Ba2CuO3 (Immm, No. 71), +1% uniaxial strain along [001], other dimensions held by r2SCAN+rVV10 -> density of states within about 0.2 eV of the Fermi energy 0.115 states/eV per atom, strain-induced change in total energy 0.884 meV atom⁻¹, σ (uniaxial, tension positive) 1.661 GPa
half-Heusler LuNiBi (F-43m) by PBEsol -> vL (polycrystal) 3.814 km s⁻¹, polycrystalline transverse sound velocity 2.197 km s⁻¹, Debye temperature from elastic constants 263.5 K
Ag2CdSiS4 (Pmn21) by LDA (remark: doubtful: it includes the strain energy of another functional's geometry) -> formation energy from the elements -0.50 eV/atom
RbAgAlF6 (C2, No. 5) by PET-MAD-S 1.6 (machine-learned potential) -> mean atomic volume 17.2 Å³ per atom
Pt3Se4Te2 (P-3m1, No. 164) by PBEsol -> density of states within about 0.2 eV of the Fermi energy 0.302 states/eV per atom
Li7TaO6 (R3, No. 146), +1.2% uniaxial strain along [0001] by r2SCAN+D3(BJ)-ATM -> calculated bandgap 5.02 eV
GdCuMnGe2 (I-4m2, No. 119), -1.2% biaxial strain in the (100) plane by r²SCAN -> mean atomic volume 17.3 Å³ per atom
Cs2Sb2OTe3 (P1, No. 1) by PBEsol (remark: doubtful) -> conduction-band effective mass 0.88 mₑ
Rb4SeTe (P4/mmm, No. 123) by mBJ -> calculated bandgap 3.78 eV
FrRuF6 (R-3, No. 148) by r2SCAN+rVV10 (remark: doubtful) -> harmonic mean of the directional hole effective masses 4.275 mₑ
Au2CuSi (P4/mmm, No. 123) by rev-vdW-DF2 -> density of states within about 0.2 eV of the Fermi energy 0.295 states/eV per atom, mean magnitude of the group velocity on the Fermi surface 9.235 10⁵ m/s
Cs2AlH5 (P4/mmm, No. 123) by PBEsol -> formation energy from the elements -0.28 eV/atom
Be2PN3 (Cmc21, No. 36) by MACE-MPA-0 (machine-learned potential) -> lowest zone-centre optic mode frequency (negative when imaginary) 317.7 cm-1
Zr2MoPt (Fm-3m) by r²SCAN -> formation energy from the elements -0.60 eV/atom
Li2Ga2SeS3 (C2, No. 5) by WC -> harmonic mean of the directional hole effective masses 0.551 mₑ, energy of mixing ΔE_mix (reference states: LiGaS2 and LiGaSe2, both in space group I-42d) 2.365 meV atom⁻¹
LiFeF6 (P312, No. 149) by PBEsol+U -> mean atomic volume 11.3 Å³ per atom